DFT results

We ran transition-state theory on RPBE with r²SCAN+rVV10's prefactor on an isolated Cu adatom at an Sn-alloyed A-type step edge on Cu(111) (Sn in alternate edge sites) (remark: the same calculation in r2SCAN+rVV10 missed its lab check on barriers; the adatom is metastable, as it's lower once it enters or rearranges the surface; the added element's arrangement is assumed; only a scale, as the barrier is under 3 kT) and found that its hop frequency per pathway on the terrace at 25 °C is 1.8e+11 s⁻¹, its hop frequency per pathway on the terrace at 100 °C is 2.9e+11 s⁻¹, its hop frequency per pathway on the terrace at 250 °C is 5.1e+11 s⁻¹ and its hop frequency per pathway on the terrace at 400 °C is 6.9e+11 s⁻¹. We ran RPBE//rev-vdW-DF2 on the reaction SiF* + H* → HF* + Si* on Si-terminated MnP-type RhSi(011) (axes b < a < c) (remark: not checked against measurements) and found that its ΔE of reaction with adsorbates at infinite separation is 1.22 eV. When orthorhombic Lu2Au (Pnma, no. 62) (r²SCAN meta-GGA geometry, axes labelled c, a, b from longest to shortest) is calculated with r²SCAN + SOC, the ballistic conductance per unit area across the (001) plane is 0.166 ×10¹⁵ S/m², the ballistic conductance per unit area across the (100) plane is 0.134 ×10¹⁵ S/m², the ballistic conductance per unit area across the (010) plane is 0.212 ×10¹⁵ S/m², the ballistic conductance per unit area across the (110) plane is 0.198 ×10¹⁵ S/m², the ballistic conductance per unit area across the (101) plane is 0.153 ×10¹⁵ S/m² and the ballistic conductance per unit area across the (011) plane is 0.210 ×10¹⁵ S/m². When a surface Zn atom (bonded to 5 O; 1.1 Å below the adsorbate-free surface's top heavy atom; one of 2 alike) beside intact adsorbed MeOH on hydroxylated w-ZnO(0001) with a bridging OH coverage of 5.6 nm⁻² (adsorbed at an areal density of 0.92/nm²) is calculated with PBEsol ΔSCF on r²SCAN+rVV10 geometries (remark: the slab has an unscreened polarization field; the slab's own field lowers the top's lines by roughly 0.2 eV against the substrate's; a bond of the surface opens), the XPS chemical shift of Zn 2p3/2 from the substrate component is 0.15 eV. When an O atom (bonded to 4 In; to 3 In without the defect; 2.96 Å from the defect) at an O vacancy (charge +2; the missing O was bonded to 4 In; nearest metals In at 2.1 Å, In at 2.2 Å, In at 2.3 Å, In at 2.7 Å and In at 3.5 Å) in amorphous In2O3 is calculated with LAK on r²SCAN geometries (remark: such values missed their lab check; a learned potential made the glass; the structure isn't a minimum in HSE06; includes a lasting rearrangement of the glass), the nuclear quadrupole coupling constant C_Q of ¹⁷O is 3.02 MHz. When Ge_Ru at the unstable stacking fault (USF) of the [001](110) slip system in cubic ruthenium aluminide (Pm-3m, no. 221) is calculated with RPBE on r²SCAN geometries (remark: not checked against measurements; the straight path's top, though a path that relaxes sideways is lower), the segregation energy at the site closest to the fault plane (negative = bound) is 0.040 eV and the ΔE_seg (most favorable site near the fault, negative = segregation favored) is 0.011 eV. When the gas-phase reaction CF4 → CF3 + F is calculated with a collision-limit estimate on ωB97M-V//PBE0-D3(BJ) (remark: not checked against measurements), the common logarithm of an upper bound on the high-pressure-limit rate constant in s⁻¹ at 200 °C is -41.7, the common logarithm of an upper bound on the high-pressure-limit rate constant in s⁻¹ at 300 °C is -31.2 and the common logarithm of an upper bound on the high-pressure-limit rate constant in s⁻¹ at 400 °C is -23.8. When the reaction Si-O + H2O → Si-OH + H-O of one molecule with one Si-O bond in Al2SiO5 in non-crystalline form (one 1.61 Å bond screened for low product energy, nearest neighbours 4 O for the attacked Si and 1 Si plus 1 Al for the leaving O, whose bond angle is 113°) is calculated with transition-state theory on r²SCAN+rVV10 (remark: not checked against measurements; a learned potential made the glass; other bonds change too; may be several orders of magnitude too high; the search is unsure in glasses with a metal; the highest of 2 saddles; includes the molecule's move from another atom, where it may react more easily; a higher saddle may lie on the way; no tunnelling or back reaction), the log10(k/s⁻¹) at 25 °C, with the molecule already next to the bond is -18.9. When the etch step (*O)3SiH + HF(g) + H2O(g) → (*O)3SiF + H2(g) + H2O(g) (HF replacing H, with H2O as the proton's relay) on α-cristobalite SiO2(101) with 4.9 Si-H per nm² (supercell cross-section 1.63 nm²) is calculated with r²SCAN+rVV10, the Si-F distance at the transition state (a bond that the reaction forms) is 1.74 Å, the O-H distance at the transition state (a bond that the reaction forms) is 1.02 Å, the H-H distance at the transition state (a bond that the reaction forms) is 1.10 Å, the fluorine–hydrogen separation in the transition state for the bond that breaks is 1.54 angstrom, the oxygen–hydrogen separation in the transition state for the bond that breaks is 1.14 angstrom and the silicon–hydrogen separation in the transition state for the bond that breaks is 1.62 angstrom. We ran r²SCAN + SOC on V3GeN (Cmcm) (r2SCAN structure, axes a < c < b) (remark: a lower, magnetic state may exist) and found that its ballistic conductance per unit area across the (111) plane is 0.635 ×10¹⁵ S/m². When N on O's site in monoclinic HfO2 (P21/c) (charge +2, spin 1/2, on the O site with 3 Hf at a mean 2.08 Å, about C1 symmetry, nucleus: Hf with 6 O at 2.03 to 2.28 Å and 1 N at 2.14 Å, 2.14 Å from the atom with the most spin) is calculated with r²SCAN on HSE06 geometries (remark: the isotropic part lacks core polarization), the ¹⁷⁷Hf Fermi contact hyperfine interaction is -11.4 MHz and the ¹⁷⁷Hf dipolar HFC A_dip (A∥ = A_iso + 2A_dip) is 0.86 MHz. We ran r²SCAN+rVV10 with HSE06 band edges on a F interstitial in orthorhombic GeAsSe (Pnna, no. 52) (chemical potentials referenced to the elemental phases) (remark: a lower state may be missing; not checked against measurements) and found that its formation energy ΔEf with the Fermi level at the center of the bandgap is -1.88 eV and its stable charge state q at midgap EF is -1 e. When a C atom (bonded to H and 2 C, and to W of the surface; one of 3 alike) of intact adsorbed aniline on bare (110)-oriented tungsten surface (adsorbed at an areal density of 0.88/nm²) is calculated with r²SCAN+rVV10, the bond length d(C-H) is 1.09 angstrom, the d(C–C) is 1.46 angstrom, the C–W bond length to the surface is 2.19 angstrom and the vertical distance above the highest heavy atom of the adsorbate-free surface is 2.3 angstrom. We ran ωB97X-D3(BJ) on the transition state for gas-phase ligand exchange between WF6 and Si2H6 to give WHF5 and SiH3SiH2F (via the spin-singlet route) and found that its r_W–F (breaking bond) is 2.06 angstrom, its Mayer bond order for the W-F bond being cleaved is 0.54, its r_Si–H (breaking bond) is 1.66 angstrom, its Mayer bond order for the Si-H bond being cleaved is 0.44, its forming W–H bond length is 1.82 angstrom and its Mayer bond order (MBO) of the W–H bond being formed is 0.49. When a Co interstitial in c-boron phosphide is calculated with r²SCAN (remark: a lower state may be missing), the number of singly occupied orbitals in the +1 charge state is 2, the number of singly occupied orbitals in the 0 charge state is 1, the number of singly occupied orbitals in the -1 charge state is 0.0, the Co local moment for q = +1 (PAW sphere) is 1.45 μ_B and the Co local moment for q = 0 (PAW sphere) is 0.81 μ_B. We ran PBE0-D3(BJ) on the gas-phase reaction Rh(C5Me5)(chd) → Rh(C5Me5) + chd (chd: 1,3-cyclohexadiene) (remark: not checked against measurements) and found that its BDE at 298 K is 342.1 kJ mol⁻¹ and its ΔrS(298 K, 1 bar) is 201 J/(mol K).